Calculations on the reaction Si-Si + HF → Si-F + H-Si of one molecule with one Si-Si bond in non-crystalline SiC hydrogenated to 42 at.% H (cell formula Si₄₀C₄₄H₆₀) (one typical site, d(Si–Si) = 2.48 Å, attacked Si bound to 3 C + 1 Si, leaving Si to 3 C + 1 Si, ∠(attacked–leaving–neighbor) = 99°, 107°, 110°) with r2SCAN+rVV10 (remark: barely checked against measurements; the glass is a bond-switching model; other bonds change too; probably about 0.2 eV too low, to judge by coupled cluster on molecules; the highest of 2 saddles) yield an E_TS (vs. free gas + empty glass) of 1.76 eV and an energy barrier relative to the most stable pre-reaction complex at the bond of 2.19 eV.